According to PET-MAD-S 1.6 (machine-learned potential), Na2CuBr3 in P-3m1 has a softest optical mode frequency at q = 0 (negative if unstable) of -28.09 cm⁻¹.

At the r2SCAN meta-GGA level, Ag3CuI4 in R-3m (remark: doubtful: it includes the strain energy of another functional's geometry) shows a heat of formation of -0.3 eV per atom.

According to DFT-LDA, GaAlN2 in P3m1 (remark: doubtful: it includes the strain energy of another functional's geometry) has a relative energy vs. the Cm polymorph of 2.86 meV/atom.

At the PBE+D3(BJ) level, monoclinic MoSeTe in Pm shows a heat of formation of -0.4 eV per atom.

At the GGA-PBEsol level, monoclinic Sn5Si3 in Cm shows a mean atomic volume of 29 Å³ per atom.

At the PBE+D3(BJ) level, rhombohedral InSb3Se6 in R3m shows a ρ_calc of 6.104 g/cm³, an avg. NN distance rNN of 2.802 angstrom, a unit-cell edge length a of 4.019 angstrom, a cell length c of 55.65 angstrom and an average first-shell bond length around the Se site of 2.866 angstrom.

At the WC level, TiWAl2Co2 in Pm (remark: doubtful: it includes the strain energy of another functional's geometry) shows a ΔE relative to the Imm2 configuration of 16.00 meV/atom.

At the GGA-PBEsol level, Mg2Mn3AlS8 in R-3m (on the lattice of Mg2Mn3AlSe8) shows a mean density of states in a window of roughly ±0.4 eV centred on EF of 0.374 states/eV per atom, a degree of spin polarisation around EF of 94.48 % and a maximum site-projected spin moment of 3.831 Bohr magnetons.

According to GGA-PBEsol, tetragonal Mg2SSe in P-4m2 (uniaxial strain ε = +1% along [110]) has a mean atomic volume of 24 Å³ per atom.

At the DFT-LDA level, orthorhombic Ti2N2O in Cmc2_1 shows an average electron effective mass of 0.91 m₀.

According to SevenNet-0 (machine-learned potential), cubic EuPb3 in Pm-3m (remark: not the ground state) has a softest optical mode frequency at q = 0 (negative if unstable) of 33.59 cm⁻¹.

According to MACE-MPA-0 (machine-learned potential), trigonal Pb3SeTe2 in P-3m1 (remark: without LO-TO splitting) has an ω_max(Γ) of 154 cm⁻¹.

According to PW91, tetragonal MnFePd in I4mm has a net spin moment of 0.0 μ_B/atom.

According to r2SCAN meta-GGA, orthorhombic TaSiCSn in Pmm2 (uniaxial strain ε = -1% along [001]) (remark: doubtful) has an average electron speed at the Fermi level of 3.137 10⁵ m/s.

According to GGA-PBEsol, monoclinic BaCa3O4 in C2/m (-2.25% equibiaxial strain in (010), other strain components zero) (remark: doubtful) has an energy relative to the unstrained structure of 11.86 meV/atom.

According to GGA-PBEsol, orthorhombic Ge3TiO8 in Immm (constrained to the Ge3SiO8 lattice) (remark: doubtful) has an average electron effective mass of 1.32 m₀.